First-principles data

orthorhombic SrLi₂PH in Cmcm was studied in PET-OMAD-S (machine-learned potential), where its arithmetic mean of the Voigt and Reuss shear moduli equals 31.91 GPa, its E_Hill equals 75.90 GPa, its highest zone-center phonon frequency of the computed cell equals 991.2 cm^-1, its Voigt-Reuss-Hill Poisson ratio ν_VRH equals 0.189, its longitudinal wave velocity of the polycrystalline aggregate equals 5.462 km/s and its shear sound speed (polycrystalline) equals 3.382 km/s.
tetragonal Pd₃Si in I4̄ was studied in MACE-MPA-0 (machine-learned potential), where its arithmetic mean of the Voigt and Reuss shear moduli equals 28.80 GPa, its E_Hill equals 81.50 GPa, its C11 equals 181.8 GPa, its C12 equals 166.7 GPa, its C13 equals 131.7 GPa and its C33 equals 214.3 GPa.
Within PET-OMat-S (machine-learned potential), orthorhombic Rh₂AgIr₄ in Amm2 is found to have an arithmetic mean of the Voigt and Reuss shear moduli of 120.3 GPa, an E_Hill of 310.2 GPa, a highest zone-center phonon frequency of the computed cell of 210.7 cm^-1, a mixing energy relative to Ir₄Rh₃ and Ir₄Ag₃ in the I4/mmm structure of 109.5 meV/atom, a Voigt-Reuss-Hill Poisson ratio ν_VRH of 0.289 and a longitudinal wave velocity of the polycrystalline aggregate of 4.835 km/s.
Within PET-OMat-S (machine-learned potential), Fe3B4 in Immm is found to have an arithmetic mean of the Voigt and Reuss shear moduli of 125.3 GPa, an E_Hill of 326.3 GPa, a Voigt-Reuss-Hill Poisson ratio ν_VRH of 0.302, a longitudinal wave velocity of the polycrystalline aggregate of 8.213 km/s, a shear sound speed (polycrystalline) of 4.374 km/s and a Debye temperature from elastic constants of 738.9 K.
Within PBEsol, monoclinic ZnN₆ in C2 is found to have an arithmetic mean of the Voigt and Reuss shear moduli of 7.43 GPa, an E_Hill of 19.42 GPa and a Voigt-Reuss-Hill Poisson ratio ν_VRH of 0.306.
Within PET-OMAD-S (machine-learned potential), Y3Ag2Al in C2/m is found to have an arithmetic mean of the Voigt and Reuss shear moduli of 27.37 GPa, an E_Hill of 72.25 GPa, a Voigt-Reuss-Hill Poisson ratio ν_VRH of 0.320, a longitudinal wave velocity of the polycrystalline aggregate of 4.108 km/s, a shear sound speed (polycrystalline) of 2.115 km/s and a Debye temperature from elastic constants of 247.8 K.
monoclinic Mg₃SrBa₄Si₄ in Pm was studied in MACE-MPA-0 (machine-learned potential), where its arithmetic mean of the Voigt and Reuss shear moduli equals 18.70 GPa, its E_Hill equals 47.97 GPa, its highest zone-center phonon frequency of the computed cell equals 245.5 cm^-1, its mixing energy relative to BaSrSi and BaMgSi in the Pnma structure equals 16.40 meV/atom, its Voigt-Reuss-Hill Poisson ratio ν_VRH equals 0.283 and its longitudinal wave velocity of the polycrystalline aggregate equals 4.039 km/s.
orthorhombic PbCdRbCs in Ama2 was studied in PET-OMat-S (machine-learned potential), where its arithmetic mean of the Voigt and Reuss shear moduli equals 4.38 GPa, its E_Hill equals 11.29 GPa, its highest zone-center phonon frequency of the computed cell equals 145.8 cm^-1, its mixing energy relative to Cs₂CdPb and Rb₂CdPb in the Cmcm structure equals 2.377 meV/atom, its Voigt-Reuss-Hill Poisson ratio ν_VRH equals 0.290 and its longitudinal wave velocity of the polycrystalline aggregate equals 1.781 km/s.
Within SevenNet-0 (machine-learned potential), monoclinic Ni₃BaP₂ in C2/m is found to have an arithmetic mean of the Voigt and Reuss shear moduli of 29.75 GPa, an E_Hill of 80.80 GPa, a Voigt-Reuss-Hill Poisson ratio ν_VRH of 0.358, a longitudinal wave velocity of the polycrystalline aggregate of 4.706 km/s, a shear sound speed (polycrystalline) of 2.215 km/s and a Debye temperature from elastic constants of 287.9 K.
Within PET-OMat-S (machine-learned potential), hexagonal ZnSrSi in P6̄m2 is found to have an arithmetic mean of the Voigt and Reuss shear moduli of 35.84 GPa, an E_Hill of 86.34 GPa, a C11 of 118.2 GPa, a C12 of 27.06 GPa, a C13 of 19.11 GPa and a C33 of 80.59 GPa.
Within r2SCAN, tetragonal ordered TiRhAs₀.₅P₀.₅ in P4̄m2 is found to have an arithmetic mean of the Voigt and Reuss shear moduli of 63.42 GPa, an E_Hill of 170.0 GPa, a mixing energy relative to TiRhAs and TiRhP in the F4̄3m structure of 4.856 meV/atom, a Voigt-Reuss-Hill Poisson ratio ν_VRH of 0.341, a longitudinal wave velocity of the polycrystalline aggregate of 6.140 km/s and a shear sound speed (polycrystalline) of 3.020 km/s.
Within MACE-MPA-0 (machine-learned potential), Sr4RhAg2 in C2/m is found to have an arithmetic mean of the Voigt and Reuss shear moduli of 11.65 GPa, an E_Hill of 30.13 GPa, a Voigt-Reuss-Hill Poisson ratio ν_VRH of 0.292, a longitudinal wave velocity of the polycrystalline aggregate of 2.931 km/s, a shear sound speed (polycrystalline) of 1.587 km/s and a Debye temperature from elastic constants of 162.3 K.
tetragonal Al₅Rh₄Ru in P4/mmm was studied in PET-MAD-S 1.6 (machine-learned potential), where its arithmetic mean of the Voigt and Reuss shear moduli equals 115.6 GPa, its E_Hill equals 285.8 GPa, its C11 equals 327.4 GPa, its C12 equals 111.3 GPa, its C13 equals 102.0 GPa and its C33 equals 339.7 GPa.
trigonal Ir₉NbHf₂ in P3̄m1 was studied in SevenNet-0 (machine-learned potential), where its arithmetic mean of the Voigt and Reuss shear moduli equals 60.41 GPa, its E_Hill equals 169.4 GPa, its highest zone-center phonon frequency of the computed cell equals 155.0 cm^-1, its mixing energy relative to NbIr₃ and HfIr₃ in the Pm3̄m structure equals -9.972 meV/atom, its Voigt-Reuss-Hill Poisson ratio ν_VRH equals 0.402 and its longitudinal wave velocity of the polycrystalline aggregate equals 4.340 km/s.
Within HSE06, cubic NiUBa₂O₆ in Fm3̄m is found to have an arithmetic mean of the Voigt and Reuss shear moduli of 57.83 GPa, an E_Hill of 150.1 GPa, a C11 of 189.0 GPa, a C12 of 90.71 GPa, a C44 of 64.46 GPa and a largest atomic spin magnetic moment of 1.716 μB.
Within PET-OMat-S (machine-learned potential), Ga2Al2Te5Se in P1 is found to have an arithmetic mean of the Voigt and Reuss shear moduli of 13.03 GPa, an E_Hill of 32.24 GPa, a highest zone-center phonon frequency of the computed cell of 341.7 cm^-1, a mixing energy relative to GaAlTe₃ and GaAlSe₃ in the Cc structure of 1.524 meV/atom, a Voigt-Reuss-Hill Poisson ratio ν_VRH of 0.238 and a longitudinal wave velocity of the polycrystalline aggregate of 2.824 km/s.
Within optB88-vdW, ilmenite-type lithium niobate is found to have an arithmetic mean of the Voigt and Reuss shear moduli of 40.79 GPa, an E_Hill of 105.2 GPa, a C11 of 210.6 GPa, a C12 of 99.51 GPa, a C13 of 18.91 GPa and a C33 of 118.9 GPa. When LiNbO3 (R3c) is measured, the shear modulus is 68 GPa and the Young's modulus is 170 GPa.
Within PET-MAD-S 1.6 (machine-learned potential), trigonal ordered Hf₀.₅Ti₁.₅CAs in P3m1 is found to have an arithmetic mean of the Voigt and Reuss shear moduli of 125.5 GPa, an E_Hill of 298.0 GPa, a C11 of 289.2 GPa, a C12 of 74.83 GPa, a C13 of 93.31 GPa and a C33 of 333.0 GPa.
monoclinic Ga₂Cd₄AgCuSe₈ in Pm was studied in PET-OMAD-S+D3(BJ) (machine-learned potential), where its arithmetic mean of the Voigt and Reuss shear moduli equals 16.72 GPa, its E_Hill equals 45.93 GPa, its highest zone-center phonon frequency of the computed cell equals 254.9 cm^-1, its mixing energy relative to AgCd₂GaSe₄ and CuCd₂GaSe₄ in the Pmn21 structure equals 2.919 meV/atom, its Voigt-Reuss-Hill Poisson ratio ν_VRH equals 0.373 and its longitudinal wave velocity of the polycrystalline aggregate equals 3.751 km/s.
Within MACE-MPA-0 (machine-learned potential), TaW4Mo in P21/m is found to have an arithmetic mean of the Voigt and Reuss shear moduli of 135.2 GPa, an E_Hill of 358.4 GPa, a Voigt-Reuss-Hill Poisson ratio ν_VRH of 0.325, a longitudinal wave velocity of the polycrystalline aggregate of 5.515 km/s, a shear sound speed (polycrystalline) of 2.806 km/s and a Debye temperature from elastic constants of 369.1 K.
trigonal ordered Cs₁.₅Rb₀.₅K₀.₅Na₀.₅As in P3m1 was studied in PET-OMat-S (machine-learned potential), where its arithmetic mean of the Voigt and Reuss shear moduli equals 4.49 GPa, its E_Hill equals 11.70 GPa, its highest zone-center phonon frequency of the computed cell equals 137.5 cm^-1, its mixing energy relative to Rb₄KNaAs₂ and Cs₄KNaAs₂ in the P6̄m2 structure equals 2.928 meV/atom, its Voigt-Reuss-Hill Poisson ratio ν_VRH equals 0.302 and its longitudinal wave velocity of the polycrystalline aggregate equals 2.182 km/s.
Within PET-MAD-S 1.6 (machine-learned potential), monoclinic GaAlCu₃Y₂ in Cm is found to have an arithmetic mean of the Voigt and Reuss shear moduli of 35.39 GPa, an E_Hill of 91.92 GPa, a highest zone-center phonon frequency of the computed cell of 302.5 cm^-1, a mixing energy relative to Y₂Cu₃Ga₂ and Y₂Cu₃Al₂ in the C2/m structure of 3.310 meV/atom, a Voigt-Reuss-Hill Poisson ratio ν_VRH of 0.299 and a longitudinal wave velocity of the polycrystalline aggregate of 4.484 km/s.
Within MACE-MPA-0+D3(BJ) (machine-learned potential), BaSr3Cu4O6 in P1 is found to have an arithmetic mean of the Voigt and Reuss shear moduli of 19.77 GPa, an E_Hill of 52.63 GPa, a highest zone-center phonon frequency of the computed cell of 731.9 cm^-1, a mixing energy relative to Ba₂Cu₂O₃ and Sr₂Cu₂O₃ in the C2/m structure of 5.425 meV/atom, a Voigt-Reuss-Hill Poisson ratio ν_VRH of 0.331 and a longitudinal wave velocity of the polycrystalline aggregate of 4.077 km/s.
Within PBEsol, rhombohedral Bi₃Ga₂AlCs₃H₃ in R3 is found to have an arithmetic mean of the Voigt and Reuss shear moduli of 13.30 GPa, an E_Hill of 33.56 GPa, a highest zone-center phonon frequency of the computed cell of 1570 cm^-1, a mixing energy relative to CsGaBiH and CsAlBiH in the P3m1 structure of 1.935 meV/atom, a Voigt-Reuss-Hill Poisson ratio ν_VRH of 0.262 and a longitudinal wave velocity of the polycrystalline aggregate of 2.692 km/s.
monoclinic Ni₃Pt₄Fe₂ in C2/m was studied in PET-OMat-S (machine-learned potential), where its arithmetic mean of the Voigt and Reuss shear moduli equals 101.9 GPa, its E_Hill equals 262.0 GPa, its Voigt-Reuss-Hill Poisson ratio ν_VRH equals 0.286, its longitudinal wave velocity of the polycrystalline aggregate equals 4.721 km/s, its shear sound speed (polycrystalline) equals 2.585 km/s and its Debye temperature from elastic constants equals 365.7 K.
monoclinic ZnHgMgTe₃ in Cm was studied in SevenNet-0 (machine-learned potential), where its arithmetic mean of the Voigt and Reuss shear moduli equals 12.05 GPa, its E_Hill equals 32.63 GPa, its Voigt-Reuss-Hill Poisson ratio ν_VRH equals 0.354, its longitudinal wave velocity of the polycrystalline aggregate equals 3.099 km/s, its shear sound speed (polycrystalline) equals 1.472 km/s and its Debye temperature from elastic constants equals 152.9 K.
monoclinic Ni₇Fe₃ in C2/m was studied in PET-OMat-S (machine-learned potential), where its arithmetic mean of the Voigt and Reuss shear moduli equals 89.47 GPa, its E_Hill equals 228.0 GPa, its Voigt-Reuss-Hill Poisson ratio ν_VRH equals 0.274, its longitudinal wave velocity of the polycrystalline aggregate equals 5.752 km/s, its shear sound speed (polycrystalline) equals 3.209 km/s and its Debye temperature from elastic constants equals 477.5 K.
Within MACE-MPA-0 (machine-learned potential), orthorhombic Ir₆Co₂Rh in Immm is found to have an arithmetic mean of the Voigt and Reuss shear moduli of 189.8 GPa, an E_Hill of 481.1 GPa, a highest zone-center phonon frequency of the computed cell of 207.4 cm^-1, a mixing energy relative to RhCo₈ and RhIr₈ in the I4/mmm structure of 11.05 meV/atom, a Voigt-Reuss-Hill Poisson ratio ν_VRH of 0.267 and a longitudinal wave velocity of the polycrystalline aggregate of 5.688 km/s.
rhombohedral LaNa₂KI₆ in R3 was studied in MACE-MPA-0 (machine-learned potential), where its arithmetic mean of the Voigt and Reuss shear moduli equals 4.46 GPa, its E_Hill equals 11.89 GPa, its C11 equals 17.58 GPa, its C12 equals 9.66 GPa, its C13 equals 8.80 GPa and its C33 equals 17.84 GPa.
Within MACE-MPA-0 (machine-learned potential), tetragonal PdCoLaSb₂ in P4/nmm is found to have an arithmetic mean of the Voigt and Reuss shear moduli of 28.80 GPa, an E_Hill of 78.05 GPa, a C11 of 130.4 GPa, a C12 of 61.92 GPa, a C13 of 74.56 GPa and a C33 of 127.0 GPa.
Within MACE-MPA-0 (machine-learned potential), BaCaSb in P4/nmm is found to have an arithmetic mean of the Voigt and Reuss shear moduli of 15.67 GPa, an E_Hill of 38.87 GPa, a C11 of 45.88 GPa, a C12 of 16.70 GPa, a C13 of 13.03 GPa and a C33 of 47.52 GPa.
Ru2Rh3Pt2 in C2/m was studied in PET-OMAD-S (machine-learned potential), where its arithmetic mean of the Voigt and Reuss shear moduli equals 171.6 GPa, its E_Hill equals 432.1 GPa, its Voigt-Reuss-Hill Poisson ratio ν_VRH equals 0.259, its longitudinal wave velocity of the polycrystalline aggregate equals 5.844 km/s, its shear sound speed (polycrystalline) equals 3.334 km/s and its Debye temperature from elastic constants equals 459.4 K.